DFT results

MnTh2N3 [Immm], (013) surface / DFT-r2SCAN / surface energy γ: 1.3 J/m^2
ZnMn2(PO4)2·H2O (021) surface [P2_1/c, #14] / r2SCAN+U / surface energy γ: 0.8 J/m^2
Co6Fe6Er2P7 (21-31) surface [P-6, #174] / DFT-r2SCAN / surface energy γ: 1.9 J/m^2
NaMn3AlO8 [R-3m], (02-21) surface / DFT-r2SCAN (remark: may be polar) / surface energy γ: 1.3 J/m^2